First-principles data

crystal  symmetry  case  method  remark  result  measured
KCuH₂O₂  C2  -  MACE-MPA-0+D3(BJ) (machine-learned potential)  without LO-TO splitting  highest phonon wavenumber at q = 0 (without LO–TO splitting) 3512 cm-1  -
ScP2S4I  P4/mmm  at 4.5 GPa  PET-MAD-S 1.6 (machine-learned potential)  -  volume per atom 22.9 Å³/atom  -
scandium ruthenium palladium carbide Sc₂Ru₃Pd₃C₂  P4̄m2  -  PBE  -  crystallographic density Dx 8.703 g cm⁻³; mean nearest-neighbour (NN) spacing 2.227 angstrom; cell parameter a 4.111 angstrom; lattice parameter c 8.314 angstrom; mean Pd-site bond distance (CN = 2) 2.071 angstrom  -
Li8HfO6  R-3  +3.6% biaxial strain in the (0001) plane  PBEsol  -  hole effective mass mh* harmonically averaged over directions 1.248 m_0; elastic strain energy 12.83 meV per atom; mean in-plane stress (negative in compression) 6.597 GPa  -
MgGaP2C2  Pmm2  -  PET-OMAD-S (machine-learned potential)  -  volume per atom 16.9 Å³/atom  -
zirconium disulphide (ZrS₂)  P4₂/nmc  -  HSE06@PBE  -  calculated band-gap energy 1.74 eV  ZrS2 (P-3m1): band gap 1.82 eV
NbOsCo₃Cu₃ intermetallic  P4̄m2  -  PBE  -  magnetic moment 0.41 μ_B/atom  -
K2NiF4-type Ba₂RuO₄  -  uniaxial strain ∥ [100]: +1%  PBE  -  average DOS within approximately ±0.2 eV of the Fermi level 0.571 states/eV per atom; elastic strain energy 0.360 meV per atom; uniaxial stress (+ tensile, − compressive) 0.876 GPa  -